1. CdAgCuGeTe4 [I-4, No. 82]: PET-OMAD-S (machine-learned potential) transverse acoustic velocity v_T in polycrystalline form 1.645 km/s, θ_D from elastic constants 177.8 K
2. Rh2Mn2Ca2As3P [C2, No. 5]: PET-OMat-S (machine-learned potential) transverse acoustic velocity v_T in polycrystalline form 2.701 km/s, θ_D from elastic constants 345.6 K
3. YMg3Pt4Sb4 [P-43m]: PET-OMAD-S (machine-learned potential) transverse acoustic velocity v_T in polycrystalline form 1.930 km/s, θ_D from elastic constants 232.5 K
4. Al5N2P3 [R3m, No. 160]: HSE03 transverse acoustic velocity v_T in polycrystalline form 4.726 km/s, θ_D from elastic constants 620.5 K
5. GaInCdSe2Te2 [C2, No. 5]: PET-MAD-S 1.6 (machine-learned potential) transverse acoustic velocity v_T in polycrystalline form 1.728 km/s, θ_D from elastic constants 181.6 K
6. Ga3Bi3TeSe5 [Cm]: PBEsol transverse acoustic velocity v_T in polycrystalline form 2.037 km/s, θ_D from elastic constants 226.9 K
7. LaYTa2O8 [C2]: PBEsol transverse acoustic velocity v_T in polycrystalline form 2.966 km/s, θ_D from elastic constants 421.8 K
8. Al2PtCo [P21, No. 4]: PET-OMat-S (machine-learned potential) transverse acoustic velocity v_T in polycrystalline form 2.752 km/s, θ_D from elastic constants 384.4 K
9. Zn2Cd2S3Se [Cmm2, No. 35]: LDA transverse acoustic velocity v_T in polycrystalline form 2.235 km/s, θ_D from elastic constants 266.2 K
10. Tl2YLaTe2S2 [P2/m, No. 10]: PBEsol transverse acoustic velocity v_T in polycrystalline form 1.829 km/s, θ_D from elastic constants 191.9 K
11. Cd3STeSe [Cm]: PET-MAD-S 1.6 (machine-learned potential) transverse acoustic velocity v_T in polycrystalline form 1.659 km/s, θ_D from elastic constants 179.6 K
12. ZnCdMgTe3 [P1, No. 1]: PBEsol transverse acoustic velocity v_T in polycrystalline form 1.746 km/s, θ_D from elastic constants 184.3 K
13. Ge3Si11 [I-4m2, No. 119]: PBEsol transverse acoustic velocity v_T in polycrystalline form 4.426 km/s, θ_D from elastic constants 532.6 K
14. Ca5SrS6 [C2/m, No. 12]: PBEsol transverse acoustic velocity v_T in polycrystalline form 3.736 km/s, θ_D from elastic constants 432.7 K
15. Zn3CdMgO5 [Imm2, No. 44]: PBEsol transverse acoustic velocity v_T in polycrystalline form 2.486 km/s, θ_D from elastic constants 359.5 K